First-principles data

Ti6CuGe2 (P-62m)
functional: r2SCAN meta-GGA
ρ: 5.74 g/cm^3
cohesive energy (E_coh): 4.86 eV/atom
DOS at the Fermi level: 0.839 per eV per atom

Ca16Pd3SnO24 (P-1)
functional: r2SCAN meta-GGA
ρ: 4.31 g/cm^3
E_hull (compound itself excluded from the hull): 26 meV atom⁻¹
cohesive energy (E_coh): 5.27 eV/atom